Simulation summary

We ran HISS on a free-standing 2D crystal of KSnFI2 (P21/m) (2-layer-thick film) (remark: doubtful) and found that its average electron effective mass is 0.40 m_e.
We ran PBEsol on a (001) slab of CoNi2 (Immm) (14.7 Å thin film) and found that its WF is 4.7 eV.
We ran HSE06 on Zn substituting for Ag (site 2 of 2) in LiAg2SbSe4 (I-4) (1 in 8) and found that its theoretical gap between the highest occupied and lowest unoccupied levels is 0.000 eV.
We ran PBEsol on Ru substituting for Fe (next to 8 Fe) in Fe3Al (Fm-3m) (1 in 24) and found that its substitution energy E_sub is 0.7 eV.